Calculated properties

- Ni6Zn5Ge (Immm): r2SCAN number of electrons in occupied 3d states per Ni atom 9.0, nickel 3d band centre (filled states only, Fermi level at zero) -2.03 eV, number of electrons in occupied 3d states per Zn atom 10, zinc 3d band centre (filled states only, Fermi level at zero) -7.63 eV, number of electrons in occupied 4s states per Ge atom 1.5, germanium 4s band centre (filled states only, Fermi level at zero) -10.04 eV
- CsY2InS4 (P-6m2): r2SCAN+rVV10 ΔEf -1.9 eV atom⁻¹